Simulation summary

DD-r2SCANH with spin-orbit coupling run on Li₂SrSnSe₄ (space group I4̄2m, #121) finished: Eg^dir − Eg (DD-r2SCANH) = 0.00 eV
DFT-HSE06 run on Sr₁₆Y₇AlTa₈O₄₈ (space group I4/m, #87) finished: calculated band gap in the presence of spin-orbit coupling = 5.28 eV
G0W0@r2SCAN run on Hg2O(NO3) (space group P21/c) finished: one-shot GW band gap = 2.99 eV
DFT-HSE06 run on Hg2TeS (space group Pna21) finished: calculated direct band gap = 0.21 eV, calculated band gap in the presence of spin-orbit coupling = 0.06 eV